DFT results

formula, symmetry, system, functional, remark, result
"bare tetragonal SrTiO3(001), SrO-ended", -, "ordered monolayer of the phosphonic acid C18H39O3P (R-PO(OH)2 → RPO3H* + H*, R = octadecyl, H* on a surface anion), 3.3 molecules per nm², 1 per cell", rev-vdW-DF2, "this kind of calculation missed its lab check; such tilts were far too large; protons moved, so the layer isn't quite the equation's product; includes a rearrangement of the surface", tail tilt angle θ from the surface normal 55 deg
SiH(CH3)3(ads) on Cl-precovered Ru(0001) with an Cl areal density of 5.9 × 10^14 cm⁻², -, slab area 1.02 × 10⁻¹⁴ cm² per cell, r²SCAN+rVV10//rev-vdW-DF2, the same calculation in rev-vdW-DF2 missed its lab check on clean surfaces, Ead (negative = bound) -0.86 eV
tantalum(III) nitride, P-6m2, sodium diffusing interstitially, RPBE on r²SCAN geometries, not checked against measurements, activation energy for migration in the [001] direction 2.72 eV; migration energy for three-dimensional diffusion 2.72 eV; dissolution energy of Na at the rate-limiting saddle point (reference: bulk sodium) 13.79 eV
third intermediate in the aqueous cleavage of the Si-N bond of Si(NHSiH3)(NH2)2-NHSiH3 (a cluster model of silicon nitride) by HF with H3PO4, -, "3 further explicit waters, etchant at 1 mol/L, its parts already together, associative path; at this point: adduct", ωB97M-V/SMD//B3LYP-D4, -, Si–N(leaving group) Wiberg bond index 0.46; IAO charge on the central Si atom 1.75 e; partial charge on the leaving nitrogen from intrinsic atomic orbital analysis -0.93 e
amorphous Si52N56H16 (a model of Si-rich SiN:H at 13 at.% H concentration), -, one He atom, transition-state theory on r²SCAN+rVV10, not checked against measurements; the glass is a bond-switching model; uncertain by an order of magnitude or more; a real film may be far more permeable, "decadic logarithm of the gas permeability coefficient in mol/(m s Pa), low-concentration limit, 25 °C, median of 5 model cells -35.9; decadic logarithm of the gas permeability coefficient in mol/(m s Pa), low-concentration limit, 200 °C, median of 5 model cells -27.6; decadic logarithm of the gas permeability coefficient in mol/(m s Pa), low-concentration limit, 400 °C, median of 5 model cells -23.4"
C on N's site in a stack of amorphous HfO2 between TiN(001) electrodes with 5.2 more O per nm², -, "in the electrode's outer plane at interface 1, at a site bonded to 1 Hf + 5 Ti, 8.6×10¹³ per cm²", LAK, one site in one model; only its sign was checked against measurements, "change in electron barrier height, ΔΦB,n (positive = higher EWF) 0.09 eV"
vapor-phase protolysis WOF4 + (CH3)2NNH2 -> WO(CH3N(CH3)NH)F3 + HF, -, -, transition-state theory with Eckart tunneling on r²SCAN-D4//ωB97X-D3(BJ), "the same calculation in ωB97M-V missed its lab check on rates; overstated, as the saddle lies below the reactants", log10 of the bimolecular rate constant in cm³/(molecule·s) at 100 °C (high-pressure limit) -13.0; log10 of the bimolecular rate constant in cm³/(molecule·s) at 200 °C (high-pressure limit) -13.5; log10 of the bimolecular rate constant in cm³/(molecule·s) at 300 °C (high-pressure limit) -13.8; log10 of the bimolecular rate constant in cm³/(molecule·s) at 400 °C (high-pressure limit) -14.0
Si(OH)3(SiH2CH3) + H2O2 reaction yielding Si(OH)3(OSiH2CH3) + H2O in water, -, "non-ionized species at 1 mol·L⁻¹ in pure water, solvent not modeled explicitly", PBE0-D3(BJ)/SMD//B3LYP-D4, checked against only a few measurements, ΔG at 25 °C -533.7 kJ mol⁻¹
ordered Hf0.5Zr0.5O2, Pc, "pair made of yttrium incorporated on the zirconium sublattice and yttrium incorporated on the hafnium sublattice, polar orthorhombic phase, Hf and Zr in alternate (001) planes, charge 0, atom: Y with 7 O at 2.17 to 2.38 Å, part of the defect", HSE06 ΔSCF on r²SCAN geometries, "such values missed their lab check, which had only other elements", ΔEB(Y 3d) relative to Y_Hf (q = -1) 0.18 eV
"CH3NH* → CH3N* + H*, Al/Cu-terminated θ-CuAl2(101)", -, -, rev-vdW-DF2, this method missed its lab check, "forward barrier Ea,fwd, referenced to the adsorbed reactant 1.33 eV"
(01-12) InF3 surface, -, "ligand transfer F* + CCl4 → Cl* + CFCl3, which hands Cl to a top In atom (originally bonded to 6 F), periodic surface cell, 1.17 nm² in area", r²SCAN+rVV10, -, "length of the Cl–In bond formed in the reaction, in the product geometry 2.55 Å"
"SiH3SiH2SiH2 adsorbate on RhSi(011) in the MnP structure type (axis setting b < a < c), Si-terminated and precovered with 10.1 F atoms per nm²", -, slab area 1.58 × 10⁻¹⁴ cm² per cell, rev-vdW-DF2, the surface itself rearranges; the layer has a lower arrangement that the search missed; may include a further rebuilding of the surface, net atoms-in-molecules (AIM) charge of the adsorbate 0.68 e; ΔΦ_ads -0.71 eV; highest-frequency harmonic mode of the adsorbate 2209 cm^-1